| crystal | space group | functional | calculated minimum direct band gap [eV] |
|---|---|---|---|
| Y2ScAlN4 | R-3m | DFT-PBEsol | 1.187 |